{"compound": "cubic CdZnSc4O8", "space_group": "F-43m", "system": "+3% shear strain between [110] and [001]", "method": "r2SCAN", "mean NN distance [angstrom]": 2.083, "minimum distance from O to its nearest neighbors [angstrom]": 2.039, "maximum distance from O to its first-shell neighbors [angstrom]": 2.168}
{"compound": "Cu2Sb2Se5", "system": "sheet, -2% biaxial strain in its plane", "method": "PBE", "mean NN distance [angstrom]": 2.674, "distance between the outermost atomic planes [angstrom]": 12.86, "minimum distance from Cu to its nearest neighbors [angstrom]": 2.595, "maximum distance from Cu to its first-shell neighbors [angstrom]": 2.634}
{"compound": "YFe3", "space_group": "R-3m", "system": "+2% biaxial strain in the (0001) plane, other dimensions held", "method": "PBEsol", "mean NN distance [angstrom]": 2.550, "minimum distance from Y to its nearest neighbors [angstrom]": 2.927, "maximum distance from Y to its first-shell neighbors [angstrom]": 3.381}
{"compound": "SnSi3", "space_group": "P-3m1", "system": "-1.5% biaxial strain in the (10-10) plane, other dimensions held", "method": "PBEsol", "mean NN distance [angstrom]": 2.389, "minimum distance from Si to its nearest neighbors [angstrom]": 2.330, "maximum distance from Si to its first-shell neighbors [angstrom]": 2.564}
{"compound": "tetragonal Cs2SnGeBr6", "space_group": "P4/mmm", "system": "+0.75% shear strain between [100] and [001]", "method": "PBEsol", "mean NN distance [angstrom]": 3.013, "minimum distance from Sn to its nearest neighbors [angstrom]": 2.819, "maximum distance from Sn to its first-shell neighbors [angstrom]": 2.898}
{"compound": "InBP2", "space_group": "P3m1", "system": "on the lattice of GaBP2", "method": "PBE", "mean NN distance [angstrom]": 2.058, "mean distance d_avg of the 4 nearest atoms from the In site [angstrom]": 2.370}
{"compound": "tetragonal CdHgI4", "space_group": "P-4m2", "system": "-2.25% biaxial strain in the (001) plane, other dimensions held", "method": "PBE+D3(BJ)", "mean NN distance [angstrom]": 2.810, "minimum distance from Hg to its nearest neighbors [angstrom]": 2.820, "maximum distance from Hg to its first-shell neighbors [angstrom]": 2.820}
{"compound": "monoclinic MgZnO2", "space_group": "C2/m", "system": "-3.6% uniaxial strain along [100], other dimensions held", "method": "PBEsol", "mean NN distance [angstrom]": 2.084, "minimum distance from O to its nearest neighbors [angstrom]": 2.076, "maximum distance from O to its first-shell neighbors [angstrom]": 2.132}